DFT results

At the r²SCAN level, migration of the aluminum interstitial in C-type Y₂O₃ (path: the lowest for long-range travel, charge +1) (remark: a rival form or path lies close; not checked against measurements) shows a migration barrier at a hydrostatic volumetric strain of -1.5% of 1.019 eV, a migration barrier at a hydrostatic volumetric strain of +1.5% of 0.833 eV, a minimum hopping barrier among orientations at ε_biaxial = -2% in the (001) plane of 0.927 eV, a minimum hopping barrier among orientations at ε_biaxial = +2% in the (001) plane of 0.769 eV, an Em under [110] uniaxial stress at -1% strain (most favourable orientation) of 0.931 eV and an Em under [110] uniaxial stress at +1% strain (most favourable orientation) of 0.849 eV.

At the harmonic transition-state theory on optB88-vdW//rev-vdW-DF2 level, OH(ads) → H(ads) + O(ads) on Rh(211) at 7.5 nm⁻² C precoverage (simulation cell of 1.07 nm² in the surface plane) (remark: the same calculation in rev-vdW-DF2 missed its lab check on clean surfaces' barriers; the surface itself rearranges; the search may have missed a lower arrangement of the layer; may include a further rebuilding of the surface) shows a base-10 logarithm of the forward reaction rate constant in s⁻¹ at 200 °C of 0.2, a base-10 logarithm of the forward reaction rate constant in s⁻¹ at 300 °C of 2.4, a base-10 logarithm of the forward reaction rate constant in s⁻¹ at 400 °C of 3.9 and a 300 °C reverse rate constant per site at unit coverages, log10(k/s⁻¹) of 3.1.

According to ωB97X-D3(BJ), the gas-phase reaction HfCpCl3 + cyclo[OSiH2OSiH2OSiH2] → Hf(OSiH2OSiH2OSiH2(cyclo[CHCHCHCHCH]))Cl3 (second reactant: a molecular model of a siloxane ring of three Si; surface modeled: silica) (remark: another of the model's groups binds in the highest saddle, which may lie too low) has a ZPE correction to the singlet barrier height measured from the isolated reactants of 2.4 kJ mol⁻¹.

According to PBEsol on HSE06 geometries, Ti on Hf's site next to Y on Hf's site in HfO2 in Pca21 (charge 0, spin 1/2, about C1 symmetry, nucleus: Ti with 7 O at 1.88 to 2.29 Å, part of the defect, 2.15 Å from the atom with the most spin) (remark: transition-metal guests' couplings missed their lab check; a lower, rearranged state exists; much of the isotropic part may be the PAW potential's error; the electron may be partly the host's own; the orbital term is left out, and may be large) has a ⁴⁷Ti isotropic hyperfine coupling constant of 2.77 MHz.

At the DD-PBE0 on HSE06 geometries level, technetium at the aluminum position (Tc_Al) in sapphire (Al₂O₃) (charge +1, spin 3/2, about C3 symmetry, nucleus: Tc with 6 O at 1.96 to 2.00 Å, part of the defect and with the most spin) (remark: transition-metal guests' couplings missed their lab check; the orbital term is left out, and may be large) shows an isotropic ⁹⁹Tc hyperfine coupling a of -381 MHz and a ⁹⁹Tc dipolar hyperfine constant b (A∥ = a + 2b) of 2.04 MHz.

According to HISS, magnesium at the silicon position complexed with phosphorus at the silicon position (Mg_Si–P_Si) in quartz (SiO₂) in P3₂21, no. 154 (total magnetic moment 1 μB for q = +2 and 0 μB for q = +1) (remark: it has rearranged away from the named sites; such values missed their lab check) has a photon energy of vertical emission on electron capture at charge +2, if radiative of 5.91 eV and a vertical optical transition energy for hole ionization at q = +2 of 3.06 eV.

According to RPBE-D3//r²SCAN+rVV10, SiMe3Cl adsorbed on AlN(10-10), with one F on each top Al and one H on each top N (coverage 1.08 per nm², intact) (remark: not checked against measurements) has an adsorption energy, defined as E(adsorbate/surface) − E(surface) − E(free adsorbate) of -0.54 eV.

At the ωB97M-V with measured sublimation enthalpies and rev-vdW-DF2's formation energy of the solid level, the reaction 1/2 [Cu(Me-amd)]2(g) + 2 [AlH(CH3)2]2(g) → CuAl(s) + Al(Me-amd)(CH3)2(g) + 2 Al(CH3)3(g) + 2 H2(g) (Me-amd: N,N'-dimethylacetamidinate) (remark: this method missed its lab check) shows a ΔH_rxn(298 K) of -1.23 eV.